Calculated properties

With r2SCAN+rVV10, we obtain for ferroelectric orthorhombic (Pca2_1) Hf0.75Zr0.25O2 with 6.25% uncompensated oxygen vacancies (per O site) (stress-free, one SQS (Hf24Zr8O60), homogeneous switching, polar layers become spacers and spacers become polar) (remark: not checked against measurements; an electronic state is unsure) a c-axis spontaneous polarization, half the polarization change on switching of 55.4 μC cm⁻². Calculations on the band of the antisymmetric Si-C stretch of CH3 bonded to Si (mixed with the rock of CH3 bonded to Si; 2 modes per cell) at the reacting site after the step O-H* + SiMe3(NMe2) → O-SiMe3* + HNMe2 on dried a-SiO2 surface (strained, exposed Si, 1.4 free OH nm⁻²) (computational cell 1.5 nm² in area) with r2SCAN+rVV10 (remark: not checked against measurements; one small patch, and a learned potential made the glass; the product may have lower forms) yield an integrated IR absorption intensity per cell, polarised along the surface normal of 1.3 km/mol. Calculations on SiCl4* dissociation to SiCl3* + Cl* on the (10-12) face of Si-terminated NbSi2 carrying 6.5 CH3 per nm² (slab area 1.53 × 10⁻¹⁴ cm² per cell) with harmonic transition-state theory on optB88-vdW//rev-vdW-DF2 (remark: the same calculation in rev-vdW-DF2 missed its lab check on clean surfaces' barriers; the barrier may be too high, as the path starts above the reactants' lowest state; the surface itself rearranges; may include a further rebuilding of the surface; the barrier may be too low, as DFT didn't follow the whole path; may be too fast, as any rise to the separated fragments isn't counted) yield a common logarithm of the reaction probability per surface collision from the gas phase at 300 °C, layer blocking not included of -11.2. With r2SCAN, we obtain for an O atom (bonded to 1 Ga and 3 Zn; 3.62 Å from the defect) at interstitial H (charge -1; as H on metal; nearest metals Zn at 1.8 Å, Zn at 1.8 Å, Zn at 2.6 Å, Zn at 2.8 Å and Zn at 2.8 Å) in non-crystalline Ga-Zn oxide of metal composition Ga:Zn = 1:5 (remark: not checked against measurements; a learned potential made the glass; usually not the lowest form at this charge; without the cell's charged background, about 0.2 eV higher per unit of positive charge; with the core hole its sign may differ) an initial-state ΔBE(O 1s) vs. the O mean in the defect-free film of -0.27 eV and an O 1s binding energy shift without final-state effects, relative to the same atom in the absence of the defect of -0.07 eV. With LDA on PBEsol geometries, we obtain for Zr randomly substituted for Sc in Al3Sc intermetallic in Pm-3m, No. 221 (defect-to-lattice-site ratio 5.8:100, corresponding to 23% of the scandium positions) a g(EF), electronic density of states per atom at the Fermi level of 0.33 states/(eV atom). With HSE06, we obtain for an Al substitutional adjacent to a Mg substitutional (Al_C–Mg_C) in diamond (C) (charge +1, spin 1, about C3v symmetry, nucleus: C with 4 C at 1.53 to 1.54 Å, 2.39 Å from the atom with the most spin, mean of 6 alike) a smallest-magnitude principal value of the ¹³C hyperfine tensor of 8.80 MHz, a ¹³C hyperfine tensor eigenvalue with the second-largest absolute value of 8.92 MHz, a largest-magnitude principal value of the ¹³C hyperfine tensor of 15.9 MHz and a core polarisation term of the ¹³C isotropic HFCC of -2.23 MHz. With r2SCAN-D4/SMD//B3LYP-D4, we obtain for the aqueous cleavage of the Si-O bond of SiF3-OSiH3 (a cluster model of SiO2) by acid hydrolysis with H3O⁺ (1 further explicit water, etchant at 1 mol/L, associative path) (remark: this method missed its lab check; with so few waters the barrier may be far off) an activation free energy at 25 °C (largest rise from the reactants or any earlier minimum) of 108.2 kJ/mol and a log10 of the Eyring rate constant per bond (s⁻¹) at 25 °C and 1 M etchant of -6.2. Calculations on a substitutional Sc impurity at the Al site adjacent to a H interstitial defect (Sc_Al–H_i) in aluminum nitride AlN (charge 0, spin 1/2, about Cs symmetry, nucleus: Al with 4 N at 1.88 to 1.90 Å, 3.95 Å from the atom with the most spin, mean of 2 alike) with DD-PBE0 on HSE06 geometries (remark: this charge is never the stable one) yield an e²qQ/h of ²⁷Al of 1.66 MHz and a spin-up minus spin-down electron count in the atom's Voronoi cell of 0.011 electrons. With r2SCAN+rVV10, we obtain for a substitutional Bi impurity at the Se site (Bi_Se) in alpha-As2Se3 (4e Wyckoff site, 2 As neighbours, mean distance 2.45 Å) a nearest-neighbour distance dNN of Bi (neighbour: As), charge 0 of 2.79 angstrom, an off-center displacement of Bi (charge state 0) of 0.44 angstrom, a nearest-neighbour distance dNN of Bi (neighbour: As), charge -1 of 2.77 angstrom and an off-center displacement of Bi (charge state -1) of 0.46 angstrom. Calculations on the gas-phase conversion of Ti(CH3O)2Cl2 to Ti(CH3O)3Cl via protonolysis by CH3OH with release of HCl with PBE0-D3(BJ)//ωB97X-D3(BJ) (remark: the same calculation in ωB97M-V missed its lab check on activation energies; the saddle lies below the separated products) yield a H(TS) − H(separated reactants) at 298 K on the singlet (S = 0) surface of 3.9 kJ/mol. With PBE0-D3(BJ)//ωB97X-D3(BJ), we obtain for the gas-phase dissociative electron attachment e⁻ + CrCp(CO)2(NO) → CrCp(CO)2 + NO⁻ (remark: not checked against measurements; the double hybrid and the other functionals disagree) a thermochemical threshold at 0 K of 2.25 eV. Calculations on the etch step (*Ge)(*Si)GeF2 + HF(g) → (*Ge)GeF3 + *SiH (HF breaking the Ge-Si back bond; once the site has reacted with 1 HF) on H-terminated Si0.5Ge0.5(100)-(2×1) with one H per dimer atom (the Ge atom with initial neighbours F 1.75 Å, F 1.77 Å, Si 2.39 Å, Ge 2.43 Å, cleaving its 2.39 Å bond, 1.22 nm² slab cell) with r2SCAN+rVV10 (remark: this method missed its lab check on barriers; one random arrangement of the alloy) yield an activation energy from the adsorbed state of 1.87 eV, an ETS (relative to separated reactants) of 1.43 eV and a backward barrier of 1.72 eV. With CCSD(T)//ωB97X-D3(BJ), we obtain for the gas-phase ligand exchange BBr3 + SiH2Cl2 → BHBr2 + SiHBrCl2 (remark: not checked against measurements; its basis overbinds saddles with such heavy atoms, so the barrier is probably too low) a H(TS) − H(separated reactants) at 298 K on the singlet (S = 0) surface of 84.6 kJ/mol. With r2SCAN, we obtain for a Zn atom (bonded to 5 O; 3.39 Å from the defect) at an O vacancy holding one H (charge -1; as H on metal; the missing O was bonded to 1 In and 3 Zn; nearest metals Zn at 1.9 Å, Zn at 2.0 Å, Zn at 2.1 Å, In at 2.2 Å and Zn at 3.1 Å) in amorphous In-Zn oxide (In:Zn = 1:3) (remark: such values missed their lab check; a learned potential made the glass; it may ionize in a larger cell; metals trap two of the electrons, and in HSE06 such forms are almost never as stable as charge +1) a nuclear quadrupole coupling constant C_Q of ⁶⁷Zn of 19.9 MHz and a ηQ of 0.77. With HSE06+D3(BJ)//r2SCAN+rVV10, we obtain for a cluster of 4 Bi atoms on a single layer of 1T-SnS2 (adsorption only, no surface reaction) (remark: the same calculation in r2SCAN+rVV10 missed its lab check) a flat-lying to heaped or upright conversion energy of -1.38 eV. With r2SCAN on r2SCAN+rVV10 geometries, we obtain for a C atom (bonded to O and 2 C) of intact adsorbed acetylacetone (enol) on hydroxylated hexagonal La2O3(0001), with 10.0 OH per nm² (coverage 0.83 per nm²) (remark: one of several forms of this termination; the surface is metastable, as it has a lower form; at best metastable, as a reacted form is lower; a bond of the surface opens; a little less sure, as it converged slowly) a Bader charge on C in the core-hole state, including the charge of the hole of -0.50 e and a number of electrons gained by the adsorbate on core-hole formation from Bader analysis, which overestimates the charge transfer of 0.21. With r2SCAN, we obtain for a Zn atom (bonded to 5 O and 1 H; to 4 O without the defect; 1.99 Å from the defect) at interstitial H (charge -1; as H on metal; nearest metals In at 1.9 Å, Zn at 2.0 Å, In at 2.2 Å, In at 3.0 Å and In at 3.4 Å) in non-crystalline In-Zn oxide of metal composition In:Zn = 1:1 (remark: not checked against measurements; a learned potential made the glass; usually not the lowest form at this charge; includes a lasting rearrangement of the glass; without the cell's charged background, about 0.2 eV higher per unit of positive charge; with the core hole its sign may differ) an initial-state ΔBE(Zn 1s) vs. the Zn mean in the defect-free film of -0.20 eV and a Zn 1s binding energy shift without final-state effects, relative to the same atom in the absence of the defect of -0.03 eV. Calculations on a freestanding (01-12)-oriented α-Al2O3 (corundum structure, R-3c) film 8 cation layers thick (Miller indices w.r.t. a = 4.8, b = 4.8, c = 13.0 Å, 2 by 2 supercell, clean, 1 V_O and 2 Mg_Al per 97 Å², subsurface dopants (cation layer 2)) with LDA on r2SCAN+rVV10 geometries (remark: the same calculation in r2SCAN+rVV10 missed its lab check; includes a move of the O vacancy to the surface) yield an E_seg, energy with the dopant at the segregated site minus that with it at the film center of -0.858 eV per Mg. With LAK on r2SCAN geometries, we obtain for an In atom (bonded to 5 O at 2.07 to 2.15 Å) in non-crystalline In-Zn oxide of metal composition In:Zn = 5:1 (pristine, quenched model 3) (remark: such values missed their lab check, which had only other elements; a learned potential made the glass) a QCC C_Q for In-115 of 190 MHz. With r2SCAN+rVV10, we obtain for a shorted FeCAP made of (001)-oriented Pca21 Hf0.5Zr0.5O2 and (111)-oriented, titanium-terminated TiN electrodes (8 cation planes thick, ordered alloy, rock-salt TiN strained to fit the film, abrupt single-domain model, polarization counted from cubic fluorite, with 1/2 O removed and 1/2 F added for each outermost cation at its top interface, polarized away from the top interface, planes counted from the interface that the polarization points away from) (remark: not checked against measurements; the film became distorted at an interface) a LDOS at EF (cation plane 7) of 0.063 per eV per cation and a LDOS at EF (cation plane 8) of 0.34 per eV per cation. With PBEsol on HSE06 geometries, we obtain for a substitutional Re impurity at the Si site (Re_Si) in 4H-SiC in P63mc, No. 186 (4H host, h site of the Si sublattice, 0 charge state, spin-1/2, near-Cs symmetry) (remark: a mean over unlike nuclei or directions) a total net spin on carbon atoms of 0.19 electrons, a total net spin on rhenium atoms of 0.65 electrons and a total net spin on silicon atoms of 0.17 electrons. Calculations on the reaction Cu(P(CH3)3)(Cp)* → Cu(Cp)* + P(CH3)3* on Al-terminated θ-CuAl2(001) precovered with 6.0 C2H5 per nm² (1.83 nm² cell) with harmonic transition-state theory on r2SCAN+rVV10//rev-vdW-DF2 (remark: the same calculation in rev-vdW-DF2 missed its lab check on clean surfaces' barriers; the surface itself rearranges; the layer rearranges into a higher form than its reference, and a lower one may exist; the search may have missed a lower arrangement of the layer; getting through the layer probably has a higher barrier; may be too fast, as any rise to the separated fragments isn't counted) yield a common logarithm of the reaction probability per surface collision from the gas phase at 300 °C, layer blocking not included of -15.7. With PBEsol on HSE06 geometries, we obtain for a substitutional N impurity at the O site adjacent to a substitutional Na impurity at the Mg site (N_O–Na_Mg) in magnesium oxide MgO (charge 0, spin 1, about C2v symmetry, nucleus: N with 5 Mg at 2.19 to 2.22 Å and 1 Na at 2.24 Å, part of the defect and with the most spin) a ¹⁴N isotropic hyperfine coupling constant of 10.0 MHz, an axial part b of the ¹⁴N hyperfine interaction (A∥ = a_iso + 2b) of -16.3 MHz, a quadrupolar coupling constant CQ for nitrogen-14 of -6.06 MHz and a spin-up minus spin-down electron count in the atom's Voronoi cell of 1.362 electrons. With r2SCAN with HSE06 band edges, we obtain for a substitutional Pt impurity at the Pb site (Pt_Pb) in macedonite (PbTiO3) (remark: a charge may not be stable; such peaks were too low in GaN) a luminescence peak if a centre of charge +1 captures an electron radiatively of 1.91 eV. Calculations on interstitial O near the interface of amorphous ZrO2 on amorphous Al2O3 (4.3 Å into the amorphous ZrO2 from interface 1, bonded to 1 O + 2 Zr at charge +2, bonded to 3 Zr at charge -2, Fermi level at the VBM of amorphous ZrO2, against O2 molecules) with HISS (remark: one site in one model; its depth differs with its charge; not checked against measurements) yield a formation energy for a defect charge of +1 of -1.10 eV and a formation energy for a defect charge of -2 of 5.70 eV. With r2SCAN+rVV10, we obtain for a bilayer of BiTeI (I-Bi-Te from the bottom) on BiTeI (Te-Bi-I from the bottom) sliding from AbC AcB to AbC BaC stacking (stacking order: bottom → top, anions: uppercase) (remark: not checked against measurements) an energy barrier per unit area for interlayer sliding of 1.008 meV/Å^2, a maximum interfacial shear stress between the sliding layers of 204 MPa, a monolayer (1L) 2D stiffness C11 of 31.5 N/m and a monolayer (1L) 2D stiffness C12 of 8.8 N/m. With HISS, we obtain for a substitutional Cl impurity at the O site (Cl_O) in monoclinic ZrO2 in P21/c, No. 14 (O site with 3 Zr ligands, mean bond length 2.09 Å, net spin moment 1 μB when the charge is +2 and 0 μB when it is +1) (remark: one charge is never the lowest (negative U); such values missed their lab check) an energy of the effective phonon mode at charge +2, 1D configuration coordinate for the +2/+1 transition of 30 meV, a relaxation energy in charge state +1, from the equilibrium geometry of charge state +2 of 1.51 eV, a Huang–Rhys S of the final charge state +1 after a vertical transition at the geometry of charge state +2 of 42, an energy of the effective phonon mode at charge +1, 1D configuration coordinate for the +2/+1 transition of 32 meV and a PL band width W(0 K) for electron capture by the +2 state of 0.58 eV. With r2SCAN+rVV10//rev-vdW-DF2, we obtain for the reaction Ru(hfac)2(CO)2* → Ru(hfac)(CO)2* + hfac* on Ru(0001) precovered with 5.0 H per nm² (1.59 nm² cell, hfac: hexafluoroacetylacetonate) (remark: the same calculation in rev-vdW-DF2 missed its lab check on clean surfaces' barriers; the search may have missed a lower arrangement of the layer; the clean surface was searched harder than the layer; DFT didn't follow the whole path; the clean surface's value is doubtful; it binds differently on the clean surface) an ETS(covered) − ETS(clean), both relative to the gas phase of -0.19 eV. Calculations on P42/nmc tetragonal ZrO2:(Y,Cl), Y on 3.12% of cation sites, Cl on 1.56% of anion sites (0 GPa, Zr31YO63Cl quasirandom supercell, single configuration) with LDA (remark: not checked against measurements; the cell is held, and may deform if free) yield an orientationally averaged ε∞ of 5.54. With ωB97M-V with measured sublimation enthalpies and rev-vdW-DF2's formation energy of the solid, we obtain for the reaction Ni(dmap)2(g) + 2/3 Si3H8(g) → NiSi2(s) + Hdmap(g) + CH3N(CH3)CH2C(CH3)O(g) + 8/3 H2(g) (Hdmap: 1-dimethylamino-2-propanol, dmap: 1-dimethylamino-2-propoxide) (remark: this method missed its lab check) a heat of reaction at 298 K (ΔH) of -1.66 eV. With HSE06//r2SCAN+rVV10, we obtain for the reaction OH(surface) + HBr(g) → Br(surface) + H2O(g) on Br-substituted GaN(0001) (2.9 OH replaced per nm², top Ga initially 75% OH-capped and 25% H2O-capped) (periodic surface cell, 1.05 nm² in area) (remark: not checked against measurements; a rebuilt layer, which a real surface needn't reach; the polar slab has an unscreened field; the starting surface has a lower form) a coverage-averaged reaction energy, 0 → this coverage of -0.72 eV and an average ΔE of reaction over the coverage range from 1.0 per nm² to the present coverage of -0.73 eV. Calculations on an N vacancy near the interface of pseudomorphic Al0.5Ga0.5N on GaN(0001) (3.6 Å into the GaN from interface 2, the N face, (000-1), of GaN against Al0.5Ga0.5N, at a site bonded to 4 Ga) with HSE06 (remark: one site in one model; this method missed its lab check) yield a defect transition level (+3/+1) above EV of GaN of 0.49 eV, a (+3/+1) charge transition level below the CBM of GaN of 2.72 eV, a defect transition level (+3/+1) above EV of Al0.5Ga0.5N of 0.76 eV, a (+3/+1) charge transition level below the CBM of Al0.5Ga0.5N of 3.39 eV, a defect transition level (+1/0) above EV of GaN of 3.11 eV and a (+1/0) charge transition level below the CBM of GaN of 0.10 eV.